Simulation summary

We ran r2SCAN+rVV10 on a Zr2TaRh(110) slab (P4/mmm) (4.6 Å film) and found that its computed band gap is 0.00 eV. When a Mg8Au3Bi2(010) slab (Cmmm) (7.3 Å film) is calculated with DFT-r2SCAN, the density of states within about 0.2 eV of the Fermi level is 0.453 states/eV per atom.